Calculated properties

ZrTiAs (I4/mmm) / r2SCAN meta-GGA / shear modulus of elasticity: 77.2 GPa / Young's modulus E: 197 GPa / ν: 0.27 / volumetric mass density: 6.69 g cm⁻³ / bulk modulus B: 145 GPa / AU: 0.57
Ca2Co4Ge3P (P4mm, #99) / r2SCAN meta-GGA / formation enthalpy: -0.52 eV per atom
Pd3Ge4 (R-3m, #166) / r2SCAN meta-GGA / absorption cross section per particle volume (C_abs/V) for a small sphere immersed in water, 400 to 700 nm: 15 μm²/μm³ / absorption cross section per particle volume (C_abs/V) for a small sphere immersed in water, 700 to 1350 nm: 4.2 μm²/μm³
SrNi2V2O8·2H2O (C2/m, #12) / r2SCAN+U / hole effective mass along the b axis: 1.9 m₀ / effective mass of holes at 2° to the bc-plane normal: 3.4 m₀ / hole effective mass at 2° from the c axis: 9.1 m₀
Zr4C2BiSb (P-6m2) / r2SCAN meta-GGA / N(EF) with SOC: 0.48 per eV per atom
Mg3Ru3Ge2Si (P-62m, #189) / r2SCAN meta-GGA / stiffness coefficient c11: 267 GPa / stiffness coefficient c12: 105 GPa / stiffness coefficient c13: 103 GPa / stiffness coefficient c33: 178 GPa / stiffness coefficient c44: 70.5 GPa
HoCrO4Br (C2/m, #12) / r2SCAN meta-GGA / formation enthalpy: -2.45 eV per atom
CaPt2 (P63/mmc) / r2SCAN meta-GGA / reflectance (λ = 450 nm): 50 % / reflectance (λ = 550 nm): 52 % / reflectance (λ = 633 nm): 59 % / reflectance (λ = 650 nm): 60 %
CaYCuTe2Se (Cmcm, #63) / r2SCAN+rVV10 shifted to the HSE06 gap / refractive index extrapolated to infinite wavelength: 2.91 / high-frequency dielectric constant: 8.48 / refractive index at 589 nm: 3.37 / Δn (long-wavelength limit): 0.065 / birefringence Δn at 589 nm: 0.204 / threshold energy for direct absorption of 1 per micrometer: 1.78 eV
SrPd2Ag3 (P6/mmm, #191) / r2SCAN meta-GGA / ħω_p: 5.39 eV / root-mean-square Fermi velocity: 8.86 ×10⁵ m/s / resistivity–mean free path product (ρλ): 15.8 ×10⁻¹⁶ Ω m² / minimum plasma frequency: 5.31 eV / maximum Drude plasma frequency: 5.54 eV / product of resistivity and electron mean free path along the most favourable axis: 14.6 ×10⁻¹⁶ Ω m²
MnFe2GaN (C2/m) / r2SCAN meta-GGA / Mn 3d PDOS at EF (states/eV/Mn atom): 0.41 / Fe 3d PDOS at EF (states/eV/Fe atom): 0.89 / Ga 4s PDOS at EF (states/eV/Ga atom): 0.023 / Ga 4p PDOS at EF (states/eV/Ga atom): 0.16 / N 2p PDOS at EF (states/eV/N atom): 0.11
AgZnAl (P3m1, #156) / r2SCAN meta-GGA / Ag 4d PDOS at EF (states/eV/Ag atom): 0.035 / Zn 3d PDOS at EF (states/eV/Zn atom): 0.004 / Al 3p PDOS at EF (states/eV/Al atom): 0.25
RbKSiSe3 (C2/m, #12) / r2SCAN+rVV10 / hole effective mass along the b axis: 1.7 m₀ / hole effective mass at 10° from the normal to the ab plane: 1.9 m₀ / hole eff. mass (10° from a): 5.3 m₀
LaSc5 (R32, #155) / r2SCAN meta-GGA / La 5d PDOS at EF (states/eV/La atom): 1.00 / La 4f PDOS at EF (states/eV/La atom): 0.17 / Sc 3d PDOS at EF (states/eV/Sc atom): 1.24
SrCaNiSi (R3m, #160) / r2SCAN+rVV10 / (ρλ)_max (worst transport axis): 60.7 ×10⁻¹⁶ Ω m²
Sr2Cu16Zn (R3m, #160) / r2SCAN meta-GGA / Sr 4d PDOS at EF (states/eV/Sr atom): 0.33 / Cu 3d PDOS at EF (states/eV/Cu atom): 0.083 / Zn 3d PDOS at EF (states/eV/Zn atom): 0.006